First-principles data

InP (indium phosphide) (space group #216), shear plane (111), shear direction [11-2], constant isotropic confining pressure 4 GPa, all other stresses relaxed, stress and strain zeroed after pressurization
functional: DFT (r2SCAN)
relative volume change at 42% shear strain: -6.5 %